Simulation summary

r2SCAN with a full core hole predicts that an O atom (neighbours Ga at 1.86 Å (which has 4 O), Zn at 1.97 Å (3 O), In at 2.06 Å (5 O); 2.23 Å from the defect) at an O vacancy (charge 0; the missing O was bonded to 2 Ga and 1 Zn; nearest metals In at 2.1 Å, Zn at 2.1 Å, Ga at 2.2 Å, Ga at 2.9 Å and In at 3.2 Å) in a-InGaZnO4 (broadened by 1 eV, energy scale aligned to the experimental peak of ZnO) (remark: not checked against measurements; a learned potential made the glass) has a peak cross-section of the O K-edge absorption (1st of 4 peaks) of 0.90 Mb, a peak cross-section of the O K-edge absorption (2nd of 4 peaks) of 1.06 Mb, a peak cross-section of the O K-edge absorption (3rd of 4 peaks) of 0.33 Mb and a peak cross-section of the O K-edge absorption (4th of 4 peaks) of 0.35 Mb.